formula & system & functional & remark & result \\
\hline
breaking in water of the silicon–oxygen bond of Si(OH)$_3$-OSiH$_3$, a cluster mimicking SiO$_2$, by NH$_2$OH binding through its own oxygen & associative pathway, 3 additional explicit waters, etchant concentration 1 mol/L & LC-ωPBE-D3(BJ)/SMD//B3LYP-D4 & this method missed its lab check & maximum Gibbs energy rise from the reactants or any minimum to a later transition state at 25 °C 88.5 kJ/mol; log10(k$_{Eyring}$/s⁻¹) per bond at 25 °C with 1 mol/L etchant -2.7 \\
Si-O hydrolysis aided by H$_2$PO$_4$⁻ (aqueous, SiO$_2$ modeled as the cluster SiF$_3$-OSi(OH)$_3$) & 3 additional explicit water molecules, 1 M etchant, associative pathway, not the lowest path found & r²SCAN-D4/SMD//B3LYP-D4 & this method missed its lab check; the vibrations don't confirm a saddle & maximum Gibbs energy rise from the reactants or any minimum to a later transition state at 25 °C 51.4 kJ/mol \\
aqueous-phase Si-H cleavage reaction between HF and the Si(GeH$_3$)$_2$(OH)-H cluster representing SiGe & associative pathway, 3 additional explicit waters, etchant concentration 1 mol/L & ωB97M-V/SMD//B3LYP-D4 & this method missed its lab check & maximum Gibbs energy rise from the reactants or any minimum to a later transition state at 25 °C 69.7 kJ/mol; log10(k$_{Eyring}$/s⁻¹) per bond at 25 °C with 1 mol/L etchant 0.6; decimal logarithm of the second-order Eyring rate coefficient per bond in dm³ mol⁻¹ s⁻¹ at 25 °C and infinite dilution 0.6 \\
reaction of Si(OH)$_3$-NH$_2$ (Si3N4 cluster model) with two HF in water to break the Si–N bond & associative reaction path, 1 M etchant as a preformed complex, 3 added explicit waters & r²SCAN-D4/SMD//B3LYP-D4 & this method missed its lab check; ωB97M-V's Si-N barriers are far below those from measured etch rates & maximum Gibbs energy rise from the reactants or any minimum to a later transition state at 25 °C 16.0 kJ/mol; lg(k/s⁻¹) per bond from Eyring theory at 25 °C and c(preassociated etchant) = 1 mol/L 10.0 \\
aqueous cleavage of the Ga-N bond of [Ga(OH)3-NH2]⁻ (a cluster model of GaN in an alkali) by F⁻ & microsolvated by 3 additional H2O, etchant at 1 M, associative route (new group binds the metal first), not the lowest identified & LC-ωPBE-D3(BJ)/SMD//B3LYP-D4 & this method missed its lab check; continuum solvation is poor at so high a charge; the metal has fewer neighbors than in many solids, so may react far more easily than its film; the metal may hold too few waters; ωB97M-V's barriers on metals are below measured ones & maximum Gibbs energy rise from the reactants or any minimum to a later transition state at 25 °C 57.3 kJ/mol \\
aqueous cleavage of the Sn-O bond of Sn(OH)3-OGa(OH)2(H2O) (a cluster model of an oxide of In, Ga, Zn or Sn, such as IGZO or ITO) by OH⁻ & hydrolysis in 1 M etchant with 3 extra explicit solvent waters & ωB97M-V/C-PCM//B3LYP-D4 & this method missed its lab check; the metal has fewer neighbors than in many solids, so may react far more easily than its film; the metal may hold too few waters; ωB97M-V's barriers on metals are below measured ones; forms with a further bridge, which can be much lower, were left out & maximum Gibbs energy rise from the reactants or any minimum to a later transition state at 25 °C 47.0 kJ/mol; log10(k$_{Eyring}$/s⁻¹) per bond at 25 °C with 1 mol/L etchant 4.6 \\
aqueous cleavage of the Si-O bond of Si(OSi(OH)3)(OH)2-OSi(OH)3 (a cluster model of SiO2) by F⁻ & associative pathway, 3 additional explicit waters, etchant concentration 1 mol/L & ωB97M-V/C-PCM//B3LYP-D4 & this method missed its lab check & maximum Gibbs energy rise from the reactants or any minimum to a later transition state at 25 °C 51.4 kJ/mol; log10(k$_{Eyring}$/s⁻¹) per bond at 25 °C with 1 mol/L etchant 3.8 \\
aqueous cleavage of the Si-O bond of Si(OSiH3)3-OH (a cluster model of SiO2) by OH⁻ & associative pathway, 3 additional explicit waters, etchant concentration 1 mol/L & ωB97M-V/SMD//B3LYP-D4 & this method missed its lab check & maximum Gibbs energy rise from the reactants or any minimum to a later transition state at 25 °C 71.4 kJ/mol; log10(k$_{Eyring}$/s⁻¹) per bond at 25 °C with 1 mol/L etchant 0.3; decimal logarithm of the second-order Eyring rate coefficient per bond in dm³ mol⁻¹ s⁻¹ at 25 °C and infinite dilution 4.3 \\
aqueous cleavage of the Si-Si bond of Si(OSiH3)3-SiH3 (a cluster model of silicon under its native oxide) by water & associative mechanism, in pure water, 3 extra water molecules treated explicitly & PBE0-D3(BJ)/SMD//B3LYP-D4 & this method missed its lab check & maximum Gibbs energy rise from the reactants or any minimum to a later transition state at 25 °C 116.7 kJ/mol; log10 of the per-bond transition state theory rate in s⁻¹ at 25 °C in pure H2O -7.6 \\
Si–Si bond cleavage in the SiGe cluster model Si(GeH$_3$)(SiH$_3$)(OH)-SiH$_3$ by OH⁻ in aqueous solution & associative pathway, 3 additional explicit waters, etchant concentration 1 mol/L & r²SCAN-D4/SMD//B3LYP-D4 & this method missed its lab check & maximum Gibbs energy rise from the reactants or any minimum to a later transition state at 25 °C 57.7 kJ/mol; log10(k$_{Eyring}$/s⁻¹) per bond at 25 °C with 1 mol/L etchant 2.7 \\
H$_2$O$_2$-mediated oxidation of the Si–Si bond of SiH$_2$(OH)-Si(GeH$_3$)$_3$ (a molecular model of SiGe) in water & microsolvated by 3 additional H2O, etchant at 1 M, multistep oxidative route, not the lowest identified & PBE0-D3(BJ)/SMD//B3LYP-D4 & this method missed its lab check & maximum Gibbs energy rise from the reactants or any minimum to a later transition state at 25 °C 84.9 kJ/mol \\
Si–N bond cleavage by HF$_2$⁻ at Si(OH)$_2$-NH in the Si(OH)$_2$NH(SiH$_2$NH) ring (silicon nitride cluster model) in aqueous solution & associative pathway, 3 additional explicit waters, etchant concentration 1 mol/L & ωB97M-V/C-PCM//B3LYP-D4 & this method missed its lab check; ωB97M-V's Si-N barriers are far below those from measured etch rates & maximum Gibbs energy rise from the reactants or any minimum to a later transition state at 25 °C 50.3 kJ/mol; log10(k$_{Eyring}$/s⁻¹) per bond at 25 °C with 1 mol/L etchant 4.0 \\